First-principles data

K2CeB2O6 in No. 166 by r2SCAN, averaged at 300 K -> mean hole mass 2.28 mₑ
AlSiTe3 in No. 162 by r2SCAN, averaged at 300 K -> mean hole mass 0.56 mₑ
Bi2Co2NbSc in No. 122 by r2SCAN+rVV10, averaged at 300 K -> mean hole mass 1.89 mₑ
Ga2InLuO6 in No. 73 by r2SCAN, averaged at 300 K -> mean hole mass 4.14 mₑ